DFT-PBEsol gives Cl_Cu at the (112)[1-10] symmetric tilt grain boundary in θ-CuAl2 (one solute atom per 0.83 nm²) (remark: not checked against measurements; the solute relaxes over 1 Å off that site) an energy change on moving the solute from a substitutional site in bulk CuAl2 to the most stable segregation site of -1.55 eV.